First-principles data

amorphous 1:1:2 indium-gallium-zinc oxide, Ga atom (bonded to 4 O at 1.81 to 1.91 Å), quenched sample no. 1, free of defects by LAK on r2SCAN geometries (remark: such values missed their lab check; a learned potential made the glass) -> ⁷¹Ga quadrupolar coupling constant C_Q -17.3 MHz
low-density amorphous structure of InGaZnO4 at 5.53 grams per cubic centimetre, Ga atom (neighbours O at 1.80, 1.85 and 1.96 Å; H at 1.56 Å; nearest metal Zn at 2.81 Å; 1.56 Å from the defect) at interstitial H (charge -1; as H on metal; nearest metals Ga at 1.6 Å, In at 2.5 Å, In at 2.5 Å, Zn at 2.6 Å and Ga at 2.6 Å) by r2SCAN meta-GGA (remark: such values missed their lab check; a learned potential made the glass; usually not the lowest form at this charge) -> ⁷¹Ga quadrupolar coupling constant C_Q 24.6 MHz, EFG asymmetry parameter η 0.49
amorphous In-Ga-Zn oxide (In:Ga:Zn = 2:2:1), Ga atom (bonded to 5 O at 1.87 to 1.98 Å), defect-free, quenched sample 2 by HSE06 on r2SCAN geometries (remark: such values missed their lab check; a learned potential made the glass) -> ⁷¹Ga quadrupolar coupling constant C_Q -5.7 MHz
amorphous Ga-Zn oxide (Ga:Zn = 2:1), Ga atom (bonded to 4 O; 3.64 Å from the defect) at an O vacancy (charge 0; the missing O was bonded to 2 Ga and 2 Zn; nearest metals Ga at 1.4 Å, Ga at 1.6 Å, Zn at 2.1 Å, Zn at 2.6 Å and Ga at 3.4 Å) by r2SCAN meta-GGA (remark: such values missed their lab check; a learned potential made the glass) -> ⁷¹Ga quadrupolar coupling constant C_Q 17.4 MHz, EFG asymmetry parameter η 0.59
amorphous 1:3:2 indium-gallium-zinc oxide, Ga atom (bonded to 4 O; 2.78 Å from the defect) at an O vacancy holding one H (charge +1; as H on metal; the missing O was bonded to 1 In and 3 Ga; nearest metals Ga at 1.6 Å, Ga at 2.3 Å, In at 2.4 Å, Ga at 2.5 Å and Ga at 3.1 Å) by r2SCAN meta-GGA (remark: such values missed their lab check; a learned potential made the glass) -> ⁷¹Ga quadrupolar coupling constant C_Q 14.2 MHz, EFG asymmetry parameter η 0.77
amorphous Ga2O3, Ga atom (bonded to 4 O at 1.81 to 1.92 Å), quenched sample no. 3, free of defects by HSE06 on r2SCAN geometries (remark: such values missed their lab check; a learned potential made the glass) -> ⁷¹Ga quadrupolar coupling constant C_Q -20.5 MHz
a-In-Ga-O (cation ratio In:Ga = 3:1), Ga atom (bonded to 4 O; 3.16 Å from the defect) at an O vacancy holding one H (charge +1; as H on metal; the missing O was bonded to 3 In and 1 Ga; nearest metals In at 2.1 Å, In at 2.4 Å, In at 2.5 Å, Ga at 3.2 Å and Ga at 3.4 Å) by LAK on r2SCAN geometries (remark: such values missed their lab check; a learned potential made the glass; includes a lasting rearrangement of the glass; the sign means little, as η is near 1) -> ⁷¹Ga quadrupolar coupling constant C_Q -14.7 MHz
amorphous 1:2:1 indium-gallium-zinc oxide, Ga atom (bonded to 4 O; 2.85 Å from the defect) at an O vacancy holding two H (charge +2; as one H on metal and a hydroxyl; the missing O was bonded to 1 In, 2 Ga and 1 Zn; nearest metals Zn at 1.8 Å, In at 2.0 Å, Ga at 2.4 Å, Ga at 2.8 Å and Ga at 3.2 Å) by r2SCAN meta-GGA (remark: such values missed their lab check; a learned potential made the glass; includes a lasting rearrangement of the glass) -> ⁷¹Ga quadrupolar coupling constant C_Q 17.1 MHz, EFG asymmetry parameter η 0.37